At the rSCAN level, Hf2ZrTiSe8 (space group I-42m) (remark: doubtful: it includes the strain energy of another functional's geometry) shows a ΔH_f of -1.18 eV atom⁻¹.
At the DFT (PBE) level, ScInAlN3 (space group Imm2) (under uniaxial strain of -1% in the [001] direction) shows a total energy per atom referenced to zero strain of 1.161 meV/atom and a longitudinal stress in uniaxial tension (+) or compression (−) of -3.388 GPa.
According to PET-MAD-S 1.6 (machine-learned potential), Ge5Si (space group P3m1) (ε_biax = -1% in the (0001) plane) has an atomic volume of 22.1 Å3/atom.
According to r2SCAN meta-GGA, Ti8N5 (space group P-4m2) (ε_biax = -1.5% in the (100) plane) has an atomic volume of 11.4 Å3/atom.